Computed values

| Formula | System | Functional | Remark | Result |
|---|---|---|---|---|
| O vacancy with added 2 H near the interface of SiO2 on Si0.75Ge0.25(110) strained to Si | 0.3 Å into the a-SiO2 from interface 1 | r2SCAN meta-GGA | one site in one model; not checked against measurements | defect passivation energy with a reservoir of H2 molecules and a mid-gap Fermi level in Si0.75Ge0.25 (negative for an exothermic reaction) -0.61 eV |
| an O vacancy with added 2 H near the interface of orthorhombic Hf0.5Zr0.5O2(100) on amorphous SiO2 | 3.0 Å into the orthorhombic Hf0.5Zr0.5O2 from interface 1 | r2SCAN meta-GGA | one site in one model; a nearby site is lower; a lower state of another sort isn't counted; not checked against measurements | defect passivation reaction energy, H2 molecule chemical-potential reference, exothermic negative, E_F at midgap of orthorhombic Hf0.5Zr0.5O2 0.14 eV |